DFT results

bare Cu(111) surface, reaction [C4H9O3P]H* + Hf(NEtMe)4 → [C4H9O3P]Hf(NEtMe)3* + HNEtMe (Hf(NEtMe)4 = tetrakis(ethylmethylamido)hafnium) at a full inhibitor layer of butylphosphonic acid (bound by BuPO3H2 → PC4H10O3* + ½ H2; 5.4 per nm²), less one molecule per cell,, lateral cell area: 1.48 nm² | r²SCAN+rVV10 (remark: not checked against measurements; a chelated product may be lower; a product has no bond to the surface, and might desorb; the reference layer relaxed to a lower form; the separated products may be too high) | ΔE_rxn (separated reactants → separated products) 0.75 eV
Cl abstraction from adsorbed SiCl3OC(CH3)(CHC(CH3)(O)), giving SiCl2OC(CH3)(CHC(CH3)(O))* + Cl*, on Si-terminated CoSi2(111) | rev-vdW-DF2 (remark: this method missed its lab check) | transition-state energy relative to the gas-phase reactant -0.21 eV
C6H6 adsorbed on Mo(110) | RPBE//rev-vdW-DF2 (remark: the same calculation in rev-vdW-DF2 missed its lab check) | ΔE_ads (negative for stable adsorption) -0.94 eV | formation energy w.r.t. CH4(g) + H2(g) 6.06 eV
zinc-blende GaAs (F-43m), O on As's site next to a vacancy of Ga, charge -1, spin 1/2, about Cs symmetry, nucleus: Ga with 4 As at 2.46 to 2.50 Å, 2.47 Å from the atom with the most spin, mean of 2 alike | PBEsol on HSE06 geometries | Voronoi spin population of the atom 0.031 electrons
ZrSi2 (Cmcm), V_Zr–H complex, H coordinated by 1 Si and 1 Zr | RPBE on rescaled r²SCAN geometries (remark: not checked against measurements; it has a very soft mode at the vacancy, so its vibrations are rough) | zero-point-corrected vacancy binding energy E_bind of interstitial H (ZPE from r2SCAN, positive when binding is favorable) 0.50 eV
peroxo species hosting self-trapped holes (charge state +2) in amorphous In-Ga-Zn-O (cation composition 1:3:2), on atoms within a few Å of an O site at the VBM, initially bonded to Ga (1.82 Å), Zn (1.91 Å) and Zn (2.07 Å) | DFT-r2SCAN (remark: a learned potential made the glass; not checked against measurements, and a related check on crystals missed; one site in one model; the holes would rather be in the valence band) | charge-state transition level (0/2+) under the CBM 1.92 eV | charge-state transition level (0/2+) referenced to the VBM -0.15 eV
one added water molecule (whole or as two hydroxyls) in amorphous Ga-Zn oxide (Ga:Zn = 2:1), at a site beside a void where it rests at charge 0 as two hydroxyls, with O bonded to Ga at 1.88 Å, Ga at 1.95 Å, and O bonded to Ga at 1.83 Å, Fermi level at the conduction band minimum, against water vapour | DD-PBE0 (remark: a learned potential made the glass; not checked against measurements, and a related check on crystals missed; without dispersion; one site in one model; includes a lasting rearrangement of the glass) | energy of formation for charge state 0 -0.84 eV
F on O's site in amorphous Ga2O3, at an O site originally bonded to Ga at 1.86 Å, Ga at 1.86 Å, Ga at 1.89 Å | HSE06 (relaxed in HSE06) (remark: a learned potential made the glass; not checked against measurements; one site in one model; may include the glass's own relaxation) | charge-state transition level (-/+) under the CBM 0.07 eV
gas-phase reaction GaMe2(OiPr) + H2O → GaMe(OH)(OiPr) + CH4 | ωB97M-V//PBE0-D3(BJ) (remark: not checked against measurements) | reaction enthalpy at 298 K -69.2 kJ mol⁻¹ | Gibbs free energy change of the reaction at 298 K and 1 bar -64 kJ mol⁻¹ | Gibbs free energy change of the reaction at 500 K and 1 bar -61 kJ mol⁻¹ | Gibbs free energy change of the reaction at 700 K and 1 bar -58 kJ mol⁻¹
α-cristobalite SiO2(101) surface with a single-silanol density of 4.9 nm⁻², reaction O-Mo(NtBu)2(NMe2)* + H2S → O-Mo(NtBu)2(SH)* + HNMe2 (co-reactant's ligand exchange; following O-H* + Mo(NtBu)2(NMe2)2 → O-Mo(NtBu)2(NMe2)* + HNMe2; the grafted Mo is bonded to one O of the surface), 1.63 nm² slab cell | rev-vdW-DF2//r²SCAN+rVV10 (remark: r2SCAN+rVV10 missed its lab check on barriers) | activation barrier from an intermediate 0.51 eV | transition-state energy relative to the separated reactants -0.17 eV | reverse reaction barrier measured from an intermediate 0.57 eV | overall activation energy, largest rise from any state to a later one, with desorption included 0.82 eV
alpha-AlF3, ruthenium in an interstitial position | r²SCAN with HSE06 band edges (remark: a lower state may be missing; less sure for a partly filled d or f shell; an unsure finite-size correction; the host's gap may be too narrow; the guest may have taken a host atom's site) | charge-state transition level (2+/3+) referenced to the VBM 3.47 eV | charge-state transition level (2+/3+) under the CBM 7.04 eV
gaseous MoO2FCl⁻, doublet, anion of: chlorofluorodioxomolybdenum | ωB97X-D3(BJ) | O–Mo–O angle 117 °
cyclo[CH(SiI3)CHCHCHCH] adsorbed on Ni/Si-terminated NiSi(010) (axes b < a < c) | rev-vdW-DF2 (remark: this method missed its lab check) | ΔE_ads (negative for stable adsorption) -2.55 eV | formation energy w.r.t. HI(g) + SiH4(g) + CH4(g) + H2(g) 1.26 eV
the reaction SiH2OC(CH3)(CHC(CH3)(O))* → acac* + SiH2* on Rh(211), acac: acetylacetonate | r²SCAN+rVV10//rev-vdW-DF2 (remark: the same calculation in rev-vdW-DF2 missed its lab check; the barrier may be too low, as DFT didn't follow the whole path; the slab's lower magnetic state isn't used) | activation energy from the adsorbed reactant 0.97 eV
Ge•(O₂Ge) dangling bond near the Ge(001)/GeO2 boundary in interface model 2, 1.1 Å into the amorphous GeO2 from interface 1, total charge 0, reaction: Ge• + HF → Ge-F + H | DFT-HSE06 (remark: one path at one site in one model; an end point may not be fully relaxed; the path dips below its start; not checked against measurements) | ΔE = E_final − E_initial 1.10 eV
low-density a-InGaZnO4 model with ρ = 5.53 g·cm⁻³, O atom (neighbours Ga at 1.82 Å (which has 3 O), Zn at 1.98 Å (4 O), In at 2.14 Å (5 O); 2.84 Å from the defect) at an O vacancy (charge +1; the missing O was bonded to 1 In and 2 Ga; nearest metals Ga at 1.7 Å, In at 2.2 Å, Ga at 2.5 Å, Zn at 3.0 Å and Ga at 3.5 Å) | HSE06 on r²SCAN geometries (remark: a learned potential made the glass; it may ionize in a larger cell; this form is never the stable one in HSE06) | s-like net spin within the atom's PAW radius 0.004 electrons | n_p↑ − n_p↓ within the atomic PAW sphere 0.061 electrons
RuAl (Pm-3m), freestanding 0.75 nm (100) film, 5 atomic layers thick, Al-terminated top and bottom, top side covered with 5.6 ordered N adatoms per nm², current in the [011] direction at 300 K | PBEsol on rescaled r²SCAN geometries (remark: not checked against measurements) | ballistic conductance per unit width 7.10 G₀/nm | specific ballistic conductance G_b/A 0.740 ×10¹⁵ S/m² | (G_bal/A)/(G_bal/A)_bulk 0.540 | electrical conductivity normalized to the bulk value for the same constant relaxation time 0.537 | ballistic conductance relative to the clean film along the same crystal direction 1.53
HfO2 in the monoclinic P21/c phase, epitaxial constraint: polar phase (011), biaxial strain -3%, orientation chosen by lowest energy for this phase | DFT-r2SCAN (remark: not checked against measurements) | relative energy with respect to the ferroelectric Pca2_1 film -115.7 meV per formula unit
alpha-Al2O3 (R-3c), Sr on Al's site, charge -1, Sr relaxed off the site, no free-carrier scattering, 1e20 defects/cm³, averaged over directions | PBEsol (partly with r²SCAN force constants) + T-matrix and Boltzmann transport (remark: the same calculation in r2SCAN missed its lab check on dopants that give free carriers; the defect's scattering is probably a little low) | lattice thermal conductivity reduction at 300 K 29 % | increase in thermal resistivity at 300 K 11 m K/kW
(2×1)-reconstructed Si0.5Ge0.5(100) surface with each dimer atom terminated by one hydrogen atom, etch step (*Ge)2(*SiH)GeH + Br(g) → (*Ge)2(*SiH)Ge• + HBr(g) (Br• taking H), periodic slab with a lateral area of 1.22 nm² | r²SCAN+rVV10 (remark: not checked against measurements; one random arrangement of the alloy; without the halogen atom's spin-orbit coupling) | ΔE (separated reactants → separated products) -0.83 eV | reaction energy ΔE_r (free reactants to adsorbed products, desorption excluded) -1.11 eV
AlN, ruthenium dopant on an aluminum site, M_tot = 0 μ_B at q = +1, M_tot = 1 μ_B at q = 0 | DFT-r2SCAN (remark: such barriers missed their lab check, and real ones can be far lower) | nonradiative electron capture barrier in the Marcus approximation, charge state +1 before capture 1.20 eV | classical hole-capture energy barrier from the crossing of the configuration-coordinate curves, initial charge 0 1.00 eV | E_b (Marcus), hole capture, q = 0 0.86 eV
bond-breaking step that turns adsorbed Al(CH3)3Cl into adsorbed Al(CH3)3 plus chlorine adatom on Al/Co-terminated CoAl(110) | r²SCAN+rVV10//rev-vdW-DF2 (remark: the same calculation in rev-vdW-DF2 missed its lab check; the barrier may be too low, as DFT didn't follow the whole path; the slab's lower magnetic state isn't used) | activation energy from the adsorbed reactant 0.12 eV
bare Ru(0001) surface, full inhibitor layer of (diethylamino)trimethylsilane (bound by SiMe3(NEt2) → SiC7H18N* + ½ H2), 1.57 nm² surface unit cell, packing density 1.9 molecules/nm² | RPBE//r²SCAN+rVV10 (remark: r2SCAN+rVV10 missed its lab check on layers' densities and losses) | mean energy of reaction per molecule 1.32 eV | ΔE_r of re-attaching the weakest-held molecule 1.29 eV
lone Sb ad-atom on Ag(111) | r²SCAN+rVV10 (remark: not checked against measurements) | adsorption energy relative to the free atom (negative = bound) -2.693 eV